First-principles data

BaHCl2 (P2/m) by DFT-PBEsol (remark: doubtful) → average electron effective mass 0.64 m_e
Sn₄Ge₄Se₅Te₃ (Pm), nanosheet, 1 layer thick by DFT (LDA) (remark: doubtful: the cells may differ in a second way, such as a distortion that only some of them made, so their differences needn't come from the stated change) → average electron effective mass 0.21 m_e
InKCs₂Br₄ (I4/mmm) by DFT-r2SCAN → average electron effective mass 0.59 m_e
Ge₆SnSe₈ (R-3), nanosheet, 1 layer thick by DFT (LDA) → average electron effective mass 0.37 m_e
BaLa2SnO6 (P21/c) by DFT-PBEsol → average electron effective mass 0.48 m_e
AgBSe₂ (P-1), nanosheet, 2L by HSE06+D3 → average electron effective mass 0.46 m_e
LaLuO3 (C2/m) by r²SCAN+D4 → average electron effective mass 1.26 m_e
ordered In₀.₂Ga₀.₈As (Cm) by r²SCAN+D3(BJ) → average electron effective mass 0.04 m_e
Ra2TeH2 (I4/mmm) by TPSS → average electron effective mass 0.37 m_e
Bi₄O₇ (P-1) by DFT-r2SCAN → average electron effective mass 1.27 m_e
ZrCu₂Tl₂S₄ (C2/m) by DFT-r2SCAN → average electron effective mass 0.46 m_e
SrPbZr3O8 (Cm) by vdW-DF3-opt1 → average electron effective mass 1.73 m_e
Nb₃TaGa₄O₁₆ (C2) by SG4 → average electron effective mass 1.05 m_e
Pb2SiGeO6 (Fm-3m) by DFT-PBEsol → average electron effective mass 0.23 m_e
InNa₄Br₅ (I4/m) by DFT (LDA) (remark: doubtful) → average electron effective mass 0.96 m_e
Pb2SO5 (C2/m) by AK13 → average electron effective mass 0.71 m_e
Bi₂Sb₂TeSe₅, nanosheet by DFT-PBEsol → average electron effective mass 0.11 m_e
Mg4ZnSe5 (I-4m2) by DFT-r2SCAN → average electron effective mass 0.20 m_e
Mo₂WSSe₅ (Cm) by rev-vdW-DF2 (remark: doubtful) → average electron effective mass 0.59 m_e
TiAuAl (F-43m) by DFT (LDA) → average electron effective mass 0.61 m_e
CsAsS₃ (Immm) by DFT-PBEsol → average electron effective mass 0.95 m_e
AlGa₃As₃Sb (R3m) by DFT-r2SCAN (remark: doubtful: the gap is so narrow that the bands may be inverted) → average electron effective mass 0.05 m_e
InAl2Ga3Te3Se3 (Cm) by r²SCAN+D3(BJ) → average electron effective mass 0.26 m_e
Sr2Sc2Ag2TeSe5 (Cm) by DFT-r2SCAN → average electron effective mass 0.83 m_e
MoWSnS₆ (Cm) by rVV10 (remark: doubtful: the gap is so narrow that the bands may be inverted) → average electron effective mass 0.81 m_e
zinc-blende MgSe (F-43m) by DFT-HSE06 → average electron effective mass 0.20 m_e
SnTeS₄ (C2/m), nanosheet, 5L by DFT (LDA) → average electron effective mass 0.37 m_e
ordered In₀.₅Al₀.₅Se (Pnma) by rev-vdW-DF2 → average electron effective mass 0.29 m_e
SnCa₂S₂O₂ (Pbam) by DFT (LDA) → average electron effective mass 0.32 m_e
Cd3ZnSTe3 (R3m) by DFT-r2SCAN → average electron effective mass 0.11 m_e
Te₂Se (R3m), nanosheet, 2L by HSEsol → average electron effective mass 0.10 m_e
Al₂Ga₄As₃P₃ (C2) by DFT-PBEsol (remark: doubtful) → average electron effective mass 0.23 m_e